Computed values

PBEsol ΔSCF on HSE06 geometries run on fully strained Al₀.₂₅Ga₀.₇₅N epilayer on GaN(0001), N atom (bonded to 4 Ga at 1.94 to 1.98 Å; 5.1 Å from the defect's centre; 1.6 Å into the GaN from the interface at the Ga face (0001) of GaN) at an N vacancy (charge +1; 3.5 Å into the Al0.25Ga0.75N from the interface at the Ga face (0001) of GaN) in a stack (remark: atoms' shifts narrowly missed their lab check; one small model of the interface; the alloy is an ordered stand-in) finished: N 1s XPS chemical shift relative to the average binding energy inside defect-free GaN = 0.35 eV, initial-state N 1s CLS vs. the mean line of the defect-free GaN interior = 0.39 eV, N 1s final-state shift vs. the average peak position in the interior of the pristine GaN = -0.04 eV
PBEsol ΔSCF on r2SCAN geometries run on GaN (gallium nitride), pair made of a Cd atom occupying a Ga lattice site and an O atom occupying a N lattice site, charge 0, atom: N with 3 Ga at 1.89 to 1.90 Å and 1 Cd at 2.16 Å, 2.2 Å from the defect (remark: such values missed their lab check) finished: N 1s binding energy shift with respect to the pristine bulk = -0.54 eV
HSE06 ΔSCF on r2SCAN+rVV10 geometries run on hydroxylated α-Al₂O₃(0001) (15.3 bridging OH/nm²), N atom (in a molecule with no bond to the surface; bonded to N and C) of intact adsorbed benzotriazole, coverage = 0.73/nm2 (remark: not checked against measurements) finished: core-level N 1s binding-energy shift (relative to N bonded to N and C in gaseous benzotriazole) = -1.19 eV
r2SCAN ΔSCF on r2SCAN+rVV10 geometries run on silicon (100) surface (2×1) whose dimers each carry one hydrogen atom and one OH group, with all the groups on the same side of the row, N atom (in a molecule with no bond to the surface; bonded to H and 2 Si; accepting an H bond from O, donating an H bond to O) of intact adsorbed SiMe3(NHSiMe3), coverage = 0.85/nm2 (remark: not checked against measurements; the surface is metastable, as it has a lower form) finished: shift in N 1s binding energy relative to N bonded to H and 2 Si in SiMe3(NHSiMe3) gas = -0.74 eV, initial-state part of the N 1s shift (relative to N bonded to H and 2 Si in gaseous SiMe3(NHSiMe3)) = 0.53 eV, final-state (screening) part of the N 1s shift (relative to N bonded to H and 2 Si in gaseous SiMe3(NHSiMe3)) = -1.27 eV
HSE06 ΔSCF on r2SCAN geometries run on AlN (aluminum nitride), pair made of a Be atom occupying an Al lattice site and H in an interstitial position, charge 0, atom: N with 1 H at 1.02 Å and 3 Al at 1.89 Å, 1.0 Å from the defect (remark: such values missed their lab check) finished: N 1s binding energy shift with respect to the pristine bulk = 0.96 eV
r2SCAN ΔSCF on r2SCAN+rVV10 geometries run on hydroxylated monoclinic ZrO2(-111), with 4.5 bridging OH per nm², N atom (bonded to 2 C and Si, and to Zr of the surface) of intact adsorbed SiH2(NEt2)2, coverage 0.75 per nm² (remark: not checked against measurements; a bond of the surface opens) finished: core-level N 1s binding-energy shift relative to N bonded to 2 C and Si in gaseous SiH2(NEt2)2 = -0.47 eV, initial-state part of the N 1s shift (relative to N bonded to 2 C and Si in gaseous SiH2(NEt2)2) = 0.95 eV, final-state (screening) part of the N 1s shift (relative to N bonded to 2 C and Si in gaseous SiH2(NEt2)2) = -1.42 eV
RPBE ΔSCF on r2SCAN+rVV10 geometries run on Ru(0001), with a full layer of H in fcc hollows, N atom (in C10H31N5Ta, which has no bond to the surface; bonded to H, 2 C and Ta) of reacted Ta(NMe2)5 (turned into C10H31N5Ta (with H from the slab, with no bond to the surface)), coverage 0.99 per nm² (remark: not checked against measurements; other products may be lower; the hole is probably overscreened in this small cell; a charge-transfer final state, so the main line may lie higher) finished: core-level N 1s binding-energy shift (relative to N bonded to 2 C and Ta in gaseous Ta(NMe2)5, a mean over 5 such atoms, after adding the adsorbate-free surface's work function) = 2.79 eV
PBEsol ΔSCF on HSE06 geometries run on SiO₂/GaN (polar faces), N atom (bonded to 4 Ga at 1.88 to 1.98 Å; 2.8 Å from the defect's centre; 1.4 Å into the GaN from the interface at the Ga face (0001) of GaN) at an O vacancy with added F (charge +1; 1.0 Å into the amorphous SiO2 from the interface at the Ga face (0001) of GaN) in a stack (remark: atoms' shifts narrowly missed their lab check; one small model of the interface) finished: N 1s XPS chemical shift relative to the average binding energy inside defect-free GaN = 0.69 eV, initial-state N 1s CLS vs. the mean line of the defect-free GaN interior = 0.61 eV, N 1s final-state shift vs. the average peak position in the interior of the pristine GaN = 0.08 eV
HSE06 ΔSCF on r2SCAN+rVV10 geometries run on OH-terminated amorphous HfO₂ (6.7 OH nm⁻²), N atom (in C4H13HfN2O; bonded to 2 C and Hf, and to Hf of the surface) of the adsorbed product of the step O-Hf(NMe2)3* + H2O → O-Hf(NMe2)2(OH)* + HNMe2 (earlier: Hf(NMe2)4 binds at O-H and loses NMe2 as HNMe2), coverage = 0.84/nm2 (remark: not checked against measurements; one small patch, and a learned potential made the glass; the product may have lower forms) finished: N 1s binding energy shift relative to N bonded to 2 C and one Hf in gas-phase TDMAH = -0.38 eV